First-principles data

## NaLi2BiBr6 (R-3), ε_biax = +2.25% in the (0001) plane, all other strains zero
TASK results
calculated E_gap: 4.6 eV

## Sc2SeTe2 (R-3m), +2.25% shear strain between [1-100] and [11-20]
LDA results
remark: without LO-TO splitting
ω_max(Γ): 251 cm-1